orthorhombic ordered Zr0.5Ti0.5Si (space group Pmc21), uniaxial strain ∥ [001]: +1% | r2SCAN | distance from titanium to the furthest atom in its first coordination sphere 2.836 Å | mean transverse strain ε_trans -0.263 %
titanium dioxide-II (space group Pbcn), uniaxial strain ∥ [001]: -0.8% | PBE | distance from titanium to the furthest atom in its first coordination sphere 2.130 Å | mean transverse strain ε_trans 0.268 %
orthorhombic TiIrO4 (space group Cmmm), uniaxial strain ∥ [001]: +2% | PBEsol | distance from titanium to the furthest atom in its first coordination sphere 1.981 Å | mean transverse strain ε_trans -0.663 %
orthorhombic Ba2ZrTiO6 (space group Pmm2), under biaxial strain of -2% in the (001) plane | PBEsol | distance from titanium to the furthest atom in its first coordination sphere 2.019 Å | out-of-plane strain normal to (001) 1.968 %